Calculated properties

When InScTi2Ag2 in I4mm is calculated with hybrid DFT (HSE06), the N(E) within ~0.4 eV of EF is 0.551 states/eV per atom, the spin polarization near the Fermi level is 2.91 % and the highest spin magnetic moment among all atomic sites is 1.472 Bohr magnetons. We ran DFT (r2SCAN) on Y6Zn4AlGa in C2/m and found that its N(E) within ~0.4 eV of EF is 0.673 states/eV per atom, its maximum zone-centre vibrational frequency of the computational cell is 249.9 cm^-1 and its formation energy referenced to the P-3m1 phases of Y3Zn2Ga and Y3Zn2Al is -0.362 meV atom⁻¹. When Ba2LaPt3Sn3 in R32 is calculated with rev-vdW-DF2, the N(E) within ~0.4 eV of EF is 0.660 states/eV per atom. When CaLaPd6Au4 in Immm is calculated with HISS, the N(E) within ~0.4 eV of EF is 0.251 states/eV per atom.